Calculated properties

At the rev-vdW-DF2 level, the reaction Mo(acac)3* → Mo(acac)2* + acac* on Mo(110) precovered with 9.1 H per nm² (1.75 nm² cell, acac: acetylacetonate) shows a TS Mo···O distance (bond cleavage) of 2.89 angstrom, an imaginary frequency of the transition state (magnitude, rigid slab) of 95 cm^-1, a net adsorbate charge at the transition state from Bader analysis of -2.46 e and a ZPE correction to the forward barrier of -0.04 eV.
At the DFT (r2SCAN) level, a Ga atom (bonded to 5 O; 3.47 Å from the defect) at an O vacancy (charge 0; the missing O was bonded to 3 In and 1 Ga; nearest metals Ga at 1.5 Å, In at 2.0 Å, In at 2.4 Å, In at 2.5 Å and Ga at 3.5 Å) in amorphous In-Ga oxide (In:Ga = 1:1) (remark: not checked against measurements; a learned potential made the glass; with the core hole its sign may differ) shows a Ga 1s BE shift (initial state only) vs. mean Ga BE of the defect-free film of -0.45 eV and an initial-state gallium 1s core-electron binding energy minus that of the same atom without the defect of -0.04 eV.
According to LAK on r2SCAN geometries, a Zn atom (bonded to 3 O; to 4 O without the defect; 1.72 Å from the defect) at an O vacancy (charge 0; the missing O was bonded to 1 Ga and 2 Zn; nearest metals Ga at 1.5 Å, Zn at 1.6 Å, Zn at 1.7 Å, Zn at 3.5 Å and Zn at 3.6 Å) in amorphous Ga-Zn oxide (Ga:Zn = 1:1) (remark: such values missed their lab check; a learned potential made the glass) has a ⁶⁷Zn quadrupole coupling constant (C_Q) of -14.9 MHz.
At the hybrid DFT (HSE06) level, interstitial Mn inside the layer in free-standing monolayer 2H-MoTe2 (remark: such sites, shapes and spins missed their lab check) shows a Bader partial charge on the Mn atom, cell charge -1 of 0.50 e, a nearest-neighbor distance of the Mn atom (to Te) in the -2 charge state of 2.65 angstrom and a Bader partial charge on the Mn atom, cell charge -2 of 0.73 e.
According to optB86b-vdW, an 8-layer MoSe2 slab with the stacking sequence AbA BcB CaC AbA BcB CaC AbA BcB (site order: bottom to top, uppercase = anion) (remark: not checked against measurements; sensitive to the choice of valence shells) has an interlayer binding energy per van der Waals gap of 24.98 meV Å⁻².
According to r2SCAN+rVV10, Al_2/TiO2(110) (rutile, clean surface) (lowest-energy structure found, unreacted with the surface) (remark: this method missed its lab check; an atom lies within the surface; the lowest form lies wholly beneath the top layer; the intact adatom is only metastable; depends on the slab's thickness) has an island binding energy per atom with respect to well-separated adatoms (> 0 if bound) of -0.04 eV and an adatom detachment energy (one atom, final state an isolated adatom) of -0.08 eV.
According to harmonic transition-state theory on RPBE//rev-vdW-DF2, formation of cyclo[CH(SiH2)CHCHCHCH]* and H* from cyclo[CH(SiH3)CHCHCHCH]* on the Ti5Si3(0001) facet with Si/Ti termination (remark: the program warned about an electronic state; it probably has a faster way to split) has a log10 k_fwd (s⁻¹) at 200 °C of 7.4, a log10 k_fwd (s⁻¹) at 300 °C of 8.3, a log10 k_fwd (s⁻¹) at 400 °C of 9.0, a log10 of the reverse rate coefficient in s⁻¹ per surface site at 300 °C, for unit coverages of the reacting species of 0.5 and a base-10 logarithm of the reactive sticking coefficient at 300 °C of 0.0.
According to ωB97M-V/SMD//B3LYP-D4, the aqueous cleavage of the Ge-Ge bond of GeH2(GeH3)-GeH3 (a cluster model of germanium) by water (6 further explicit waters, in pure water, direct path with no adduct) (remark: this method missed its lab check) has an electronic energy of the entrance-channel complex relative to the separated-reactant asymptote of -29.2 kJ/mol, an electronic energy of the post-cleavage intermediate (new group on the central atom) minus the sum of the electronic energies of the isolated reactants of 115.2 kJ/mol, an electronic energy of the second transition state (hydrogen transfer) with respect to the isolated reactants of 116.7 kJ/mol and an electronic energy change from the isolated reactants to the product complex of 0.6 kJ/mol.
According to transition-state theory on rev-vdW-DF2//r2SCAN+rVV10, the reaction B-N-H* + AlMe3 → B-N-AlMe2* + CH4 (next cycle's ligand exchange; following N-H* + BCl3 → N-BCl2* + HCl and then N-BCl2* + NH3 → N-BCl(NH2)* + HCl and then N-BCl(NH2)* + NH3 → N-B(NH2)2* + HCl; the grafted B is bonded to one NH of the surface) on β-Si3N4(0001) surface with 6.0 NH2/nm² and 6.0 NH/nm² (computational cell spanning 1.50 nm^2) (remark: r2SCAN+rVV10 missed its lab check on barriers) has a decadic logarithm of the unimolecular rate constant (s⁻¹) for reaction of the adsorbed complex at 400 °C of 5.0.
At the DFT (r2SCAN) level, an H atom (neighbours Zn at 1.68 Å (which has 3 O), In at 1.87 Å (4 O), Zn at 1.97 Å (4 O); nearest O at 2.46 and 2.52 Å) at an O vacancy holding one H (charge +1; as H on metal; the missing O was bonded to 1 In and 3 Zn; nearest metals Zn at 1.7 Å, In at 1.9 Å, Zn at 2.2 Å, Zn at 2.7 Å and In at 3.3 Å) in amorphous In-Zn oxide (In:Zn = 1:2) (remark: such values missed their lab check, which had only other elements; a learned potential made the glass; the sign means little, as η is near 1) shows a nuclear quadrupole coupling constant C_Q of ²H of 0.050 MHz and an electric field gradient asymmetry parameter of 0.98.
At the PBE0-D3(BJ)/SMD//B3LYP-D4 level, H2F3⁻-induced splitting of Si(OSiH3)3-OSiH3 (SiO2 model cluster) at its Si–O bond under aqueous conditions (explicit solvation by 3 further H2O, 1 mol dm⁻³ etchant, by an associative mechanism) (remark: this method missed its lab check) shows a relative Gibbs energy of the pre-reactive complex (25 °C, separated reactants as zero) of 40.0 kJ/mol, an activation free energy from the separated reactants to the first transition state (Si–F bond formation) at 25 °C of 61.8 kJ/mol, a Gibbs energy change from the separated reactants to the first intermediate (adduct) at 25 °C of 44.3 kJ/mol, a relative free energy of the second transition structure (H transfer) at 25 °C, with the sum of the isolated reactants set to zero of 59.2 kJ/mol, a relative free energy at 25 °C of the adduct formed as the second intermediate, with the sum of the isolated reactants set to zero of 55.9 kJ/mol and a TS3 free energy vs. free reactants (Si-O bond rupture, 25 °C) of 61.5 kJ/mol.
According to hybrid DFT (HSE06), near-interface V_Si in a SiO2/Si0.5Ge0.5(001) stack (Si0.5Ge0.5 strained to Si) (2.2 Å deep in Si0.5Ge0.5 from interface 1, site coordinated by 2 Ge and 2 Si) (remark: one site in one model; this method missed its lab check) has a 29Si isotropic hyperfine interaction at the main spin-bearing atom, charge state -1 of -305.0 MHz.
At the RPBE//rev-vdW-DF2 level, the reaction CH3CH2I* → C2H5* + I* on Ru(0001) precovered with 2.9 tmm per nm² (1.02 nm² cell, tmm: trimethylenemethane) (remark: the reactant is unbound in this method, so this means little) shows an activation barrier relative to the adsorbed reactant of 2.40 eV.
According to binary-encounter-Bethe (BEB) theory on G0W0 levels//ωB97X-D3(BJ), gaseous MoCl2Br3 (name: tribromodichloromolybdenum) (remark: not checked against measurements) has a maximum total electron ionization cross section σ_max of 24.8 Å² and a position of the maximum in the electron ionisation cross-section of 64 eV.
According to PBEsol on r2SCAN geometries, an extra Nb atom in amorphous Zr41Si11N48 (relaxed from the largest voids, mean over sites) (remark: the same calculation in r2SCAN missed its lab check; a learned potential made the glass; some hops end in hardly any well; the glass settled further at some sites; single hops understate the barrier to diffusion) has a migration barrier of the lowest-energy single hop, relative to its starting site of 1.08 eV.
At the r2SCAN+rVV10 level, polar orthorhombic (Pca21) ZrO2 with Ga on 3.12% of the cation sites and V on 3.12% of the cation sites (0 GPa, Zr30GaVO64 quasirandom supercell, single configuration) shows a V per cation of 33.86 Å3 and a mean anion polar displacement (fluorite reference) of 0.248 angstrom.
According to ωB97X-D3(BJ), gaseous NbF5(NCMe)⁺ (doublet, rearranged, cation of: (acetonitrile)pentafluoroniobium) has a q_Hirshfeld(Nb) of 1.29 e, a min. signed Hirshfeld charge on one F atom of -0.13 e, a Hirshfeld charge of the most positive fluorine atom of -0.03 e, a Hirshfeld ρs(Nb) of 0.01, a min. Hirshfeld spin on one F atom of 0.00 and a max. Hirshfeld spin on any one F atom of 0.09.
According to ωB97X-D3(BJ), the gas-phase protolysis RuH(O)F3 + H2 → RuH2(O)F2 + HF has a length of the reacting H–H bond in the second reactant of 0.76 angstrom and a H-H Mayer bond order (reacting bond, second reactant) of 1.00.
At the HSE06 ΔSCF on r2SCAN+rVV10 geometries level, an O atom (in C9H21O3Ti; bonded to C and Ti) of reacted Ti(OiPr)4 (split into C9H21O3Ti (on O and Zr) and C3H7O (on Zr)) on clean monoclinic ZrO2(-111) slab (0.56 nm⁻² coverage) (remark: its lab check passed, but had no case like this; other products may be lower) shows an O 1s core-level binding energy (CLBE, from the surface's pre-adsorption vacuum level, aligned to one measured peak) of 536.48 eV and a binding energy offset of the oxygen 1s photoemission peak from the substrate's own peak of 1.30 eV.
At the DFT-PBEsol level, Os (space group P63/mmc) (in shear on (0001) along [2-1-10], other stresses relaxed) (remark: past the first instability in r2SCAN) shows a Cauchy shear stress at 10.5% shear strain of 24.4 GPa, a Cauchy shear stress at 12.2% shear strain of 26.3 GPa, a Cauchy shear stress at 14% shear strain of 27.4 GPa, a Cauchy shear stress at 15.4% shear strain of 27.6 GPa, a Cauchy shear stress at 17.5% shear strain of 27.1 GPa and a Cauchy shear stress at 21% shear strain of 22.6 GPa.
At the LAK with a full core hole on r2SCAN geometries level, an O atom (neighbours Ga at 1.81 Å (which has 4 O), Zn at 2.04 Å (5 O), In at 2.11 Å (6 O)) in amorphous mixed oxide of indium, gallium and zinc in the atomic proportions 1:2:1 (pristine structure from quench run 7, 1 eV line broadening, absolute energy scale set by the measured peak of ZnO) (remark: not checked against measurements; a learned potential made the glass) shows a σ_peak (O K-edge absorption, 1st of 4 peaks) of 1.02 Mb, an absolute height of the 2nd of 4 peaks in the oxygen K-edge absorption spectrum of 0.74 Mb, an O K-edge NEXAFS cross section at the 3rd of 4 maxima of 0.81 Mb and an O K-edge NEXAFS peak height (absolute cross section, 4th of 4 peaks) of 0.62 Mb.
According to PBE0-D3(BJ)//ωB97X-D3(BJ), the gas-phase protolysis MoOCl4 + CH3C(O)OH → MoO(CH3C(O)O)Cl3 + HCl (remark: the same calculation in ωB97M-V missed its lab check on activation energies; the saddle lies below the separated products) has an enthalpy of activation at 298 K (singlet pathway, from separated reactants) of -10.0 kJ/mol.
At the DFT (r2SCAN) level, oxygen vacancy near the GeO2/Ge(001) interface (1.9 Å into the amorphous GeO2 from interface 1, total charge +1, reaction: Ge-H-Ge → Ge-Ge + H on a nearby anion) (remark: one path at one site in one model; not checked against measurements) shows an Ea (forward) of 1.58 eV.
At the hybrid DFT (HSE06) level, the Al_Y-Al_Y associate in bixbyite Y2O3 (charge +1, spin 1/2, on the Y site with 6 O at a mean 2.28 Å and the Y site with 6 O at a mean 2.28 Å, about C1 symmetry, nucleus: O with 1 Al at 1.82 Å and 2 Y at 2.33 to 2.35 Å, 2.84 Å from the atom with the most spin) (remark: a lower, rearranged state exists) shows an isotropic hyperfine parameter a for ¹⁷O of -11.3 MHz, an anisotropic ¹⁷O hyperfine coupling constant b (A∥ = a + 2b) of -12.2 MHz, a nuclear quadrupole coupling constant of ¹⁷O of -2.36 MHz, an asymmetry parameter η of 0.26, a spin density integrated over the atom's Voronoi cell of 0.070 electrons and a Ns↑ − Ns↓ in the atom's PAW sphere of 0.002 electrons.
At the B3LYP-D4/C-PCM level, the first transition state in the aqueous cleavage of the Si-O bond of Si(OH)3-OAs(OH)2 (a cluster model of arsenic-doped oxide) by HF with HCl (3 further explicit waters, etchant at 1 mol/L, its parts already together, associative path; at this point: Si-F forms and H transfer) shows a Si–O(leaving group) distance of 1.625 angstrom, a magnitude of the imaginary vibrational frequency of 237 cm^-1, a forming Si–F bond distance of 2.274 angstrom and an angle between the forming bond and the leaving-group bond of 83 deg.
At the rev-vdW-DF2 level, an ordered monolayer of the phosphonic acid C7H9O3P (R-PO(OH)2 → RPO3H* + ½ H2, R = benzyl) on bare Pt(111) surface (remark: not checked against measurements; a small difference, which magnifies errors; at one density or more, includes a rearrangement of the surface) shows a differential reaction energy per molecule from 3.75 to 4.28 molecules/nm² (negative = favorable) of -0.3 eV.
At the PBEsol on r2SCAN geometries level, vacancy-mediated migration of magnesium in hexagonal MoP (space group #187) (Mo-substitutional, in a pair with V_Mo, rich limits at Δμi = 0 or zero vacancy formation energy, whichever is reached first, without other compounds) (remark: the same calculation in r2SCAN missed its lab check; a structure wasn't relaxed in its final electronic state; a saddle isn't fully relaxed; diffusion in real samples may be far faster) shows a Q with thermal equilibrium vacancies (Mo-rich limit) of 6.31 eV and a Q with thermal equilibrium vacancies (P-rich limit) of 4.79 eV.
At the RPBE//rev-vdW-DF2 level, the surface reaction CH3CH2I* → CH2CH2I* + H* over Rh(111) at a Me-amd coverage of 2.5 per nm² (1.57 nm² cell, Me-amd: N,N'-dimethylacetamidinate) (remark: a reactant or product has no intact minimum; the reactant is unbound in this method, so this means little) shows an activation barrier relative to the adsorbed reactant of 1.04 eV.
At the HSE06 on r2SCAN geometries level, a Ga atom (bonded to 4 O; to 5 O without the defect; 2.33 Å from the defect) at an O vacancy (charge +2; the missing O was bonded to 2 In and 2 Ga; nearest metals Ga at 2.3 Å, Ga at 2.3 Å, In at 2.4 Å, In at 2.4 Å and In at 3.6 Å) in amorphous In-Ga oxide (In:Ga = 2:1) (remark: such values missed their lab check; a learned potential made the glass) shows a C_Q(⁷¹Ga) of 20.2 MHz.
At the HSE06 on r2SCAN geometries level, a Ga atom (bonded to 4 O; 3.35 Å from the defect) at an O vacancy (charge 0; the missing O was bonded to 2 In and 1 Ga; nearest metals In at 1.7 Å, In at 1.9 Å, Ga at 2.6 Å, Ga at 3.1 Å and Ga at 3.4 Å) in amorphous In-Ga-Zn oxide (In:Ga:Zn = 3:2:1) (remark: such values missed their lab check; a learned potential made the glass) shows a C_Q(⁷¹Ga) of -23.8 MHz.
According to transition-state theory on rev-vdW-DF2//r2SCAN+rVV10, the reaction PH2* + H* → PH* + H2(g) (elimination from an adsorbed fragment; the group's H leaves with the other site's H) at neighbouring atoms of two dimers in one row (Ge-PH2 and Ge-H) on otherwise H-covered Ge(001)-2×1 (2.56 nm² cell) (remark: not checked against measurements; a spin crossing wasn't calculated) has a log₁₀ of the first-order rate constant for barrier crossing at 300 °C, in s⁻¹ of -1.5, a log₁₀ of the first-order rate constant for barrier crossing at 400 °C, in s⁻¹ of 1.0 and a log₁₀ of the first-order rate constant for barrier crossing at 500 °C, in s⁻¹ of 2.8.
According to DFT-PBEsol, randomly placed Sb atoms on Si sites in TiSi2 (space group Fddd) (2.9 per 100 lattice sites, or 4% of the Si sites) has a typical Sb–Sb NN distance of 4.88 angstrom, a typical distance d(Sb–Ti) to the closest Ti atom of 2.62 angstrom, a typical distance d(Sb–Si) to the closest Si atom of 2.66 angstrom, a typical Ti–Ti NN distance of 3.17 angstrom, a typical distance d(Ti–Si) to the closest Si atom of 2.53 angstrom and a typical Si–Si NN distance of 2.52 angstrom.